Relaxed structures from a DFT study of the reaction Si2H6(g) → SiH3* + SiH3* (dissociative adsorption; SiH3 goes to the Ge atom and SiH3 to the B atom) at the two atoms of one dimer (bare Ge and bare B) on otherwise H-covered Ge(001)-2×1

They can include metastable forms and reference structures, such as a clean host or a free molecule. Learned potentials proposed many of the starting structures, and made any amorphous part.

A slab (BGe111H52Si2, net moment 0.5 μB), relaxed in r2SCAN+rVV10 with the first 64 atoms held:
166
Lattice="16.001 0 0 0 16.001 0 0 0 25" pbc="T T F"
H 2 0.829 6
H 6 0.829 6
H 10.001 0.829 6
H 14.001 0.829 6
H 2 3.171 6
H 6 3.171 6
H 10.001 3.171 6
H 14.001 3.171 6
H 2 4.829 6
H 6 4.829 6
H 10.001 4.829 6
H 14.001 4.829 6
H 2 7.171 6
H 6 7.171 6
H 10.001 7.171 6
H 14.001 7.171 6
H 2 8.83 6
H 6 8.83 6
H 10.001 8.83 6
H 14.001 8.83 6
H 2 11.172 6
H 6 11.172 6
H 10.001 11.172 6
H 14.001 11.172 6
H 2 12.83 6
H 6 12.83 6
H 10.001 12.83 6
H 14.001 12.83 6
H 2 15.172 6
H 6 15.172 6
H 10.001 15.172 6
H 14.001 15.172 6
Ge 2 2 7
Ge 6 2 7
Ge 10.001 2 7
Ge 14.001 2 7
Ge 2 6 7
Ge 6 6 7
Ge 10.001 6 7
Ge 14.001 6 7
Ge 2 10.001 7
Ge 6 10.001 7
Ge 10.001 10.001 7
Ge 14.001 10.001 7
Ge 2 14.001 7
Ge 6 14.001 7
Ge 10.001 14.001 7
Ge 14.001 14.001 7
Ge 0 2 8.414
Ge 4 2 8.414
Ge 8.001 2 8.414
Ge 12.001 2 8.414
Ge 0 6 8.414
Ge 4 6 8.414
Ge 8.001 6 8.414
Ge 12.001 6 8.414
Ge 0 10.001 8.414
Ge 4 10.001 8.414
Ge 8.001 10.001 8.414
Ge 12.001 10.001 8.414
Ge 0 14.001 8.414
Ge 4 14.001 8.414
Ge 8.001 14.001 8.414
Ge 12.001 14.001 8.414
Ge 4.035 0 9.823
Ge 7.974 0 9.827
Ge 12.032 0 9.823
Ge 15.967 0 9.823
Ge 4.037 4.002 9.826
Ge 7.967 4.002 9.822
Ge 12.039 3.998 9.818
Ge 15.96 4.004 9.829
Ge 4.031 8.001 9.821
Ge 7.956 8.002 9.812
Ge 12.034 8 9.819
Ge 15.966 8 9.818
Ge 4.035 11.999 9.826
Ge 7.966 12.001 9.821
Ge 12.039 12.001 9.818
Ge 15.958 11.996 9.829
Ge 2 0 11.147
Ge 1.998 4.003 11.149
Ge 10.008 3.992 11.14
Ge 1.996 8.001 11.15
Ge 9.992 7.999 11.136
Ge 1.997 11.997 11.149
Ge 10.006 12.008 11.138
Ge 10.006 0 11.158
Ge 6.004 0 11.327
Ge 13.998 0 11.326
Ge 6.006 4.01 11.336
Ge 13.99 4.022 11.345
Ge 5.997 8.001 11.326
Ge 14.004 8 11.327
Ge 6.006 11.992 11.335
Ge 13.989 11.978 11.345
Ge 2 2.001 12.507
Ge 10.007 2.004 12.512
Ge 1.991 6.002 12.512
Ge 10.002 5.993 12.478
Ge 1.992 9.999 12.513
Ge 10.003 10.007 12.476
Ge 1.999 14 12.508
Ge 10.006 13.996 12.511
Ge 6.01 2.004 12.789
Ge 13.991 2.005 12.784
Ge 6.024 6.016 12.803
Ge 13.935 6.026 12.82
Ge 6.024 9.988 12.804
Ge 13.936 9.972 12.82
Ge 6.009 13.999 12.79
Ge 13.99 13.993 12.783
Ge 0.116 2.003 14.064
Ge 3.881 2.002 14.068
Ge 8.132 2.012 14.077
Ge 11.879 2.048 14.085
Ge 0.096 6.008 14.063
Ge 3.882 6.006 14.066
Ge 8.161 6.05 14.073
Ge 11.803 6.23 14.117
Ge 11.803 9.771 14.116
Ge 8.163 9.948 14.07
Ge 0.097 9.992 14.063
Ge 3.882 9.997 14.067
Ge 0.115 13.998 14.064
Ge 3.88 13.998 14.068
Ge 8.131 13.985 14.078
Ge 11.878 13.953 14.083
B 11.242 7.999 15.126
Ge 0.749 -0.001 15.322
Ge 3.245 0 15.325
Ge 8.762 0 15.322
Ge 11.261 -0.001 15.319
Ge 0.745 4.007 15.32
Ge 3.242 4.005 15.323
Ge 8.766 4.031 15.314
Ge 11.264 4.11 15.304
Ge 0.747 8 15.329
Ge 3.241 8.001 15.328
Ge 9.092 8.001 15.288
Ge 11.265 11.889 15.303
Ge 0.743 11.992 15.32
Ge 3.24 11.996 15.325
Ge 8.767 11.968 15.314
H 8.207 4.015 16.747
H 11.793 4.039 16.748
H 8.208 11.975 16.747
H 11.8 11.967 16.744
H 0.206 -0.001 16.761
H 3.786 0.001 16.765
H 11.792 0 16.763
H 0.203 3.999 16.759
H 3.786 4.005 16.762
H 0.219 8 16.771
H 3.783 8 16.767
H 0.2 11.999 16.759
H 3.782 11.999 16.764
H 8.221 15.999 16.762
H 13.554 7.982 16.885
Si 12.06 8.001 16.954
H 6.612 8.07 17.254
Si 8.086 8 17.445
H 11.658 6.816 17.768
H 11.691 9.208 17.752
H 8.406 6.758 18.195
H 8.516 9.171 18.251
